1. Zr2TiNbN4 (P3m1): RPA@r²SCAN heat of formation -1.56 eV atom⁻¹
2. AgLaOSe (#129), +1% [001] uniaxial strain: MACE-MPA-0 (machine-learned potential) volume per atom 20.2 A^3/atom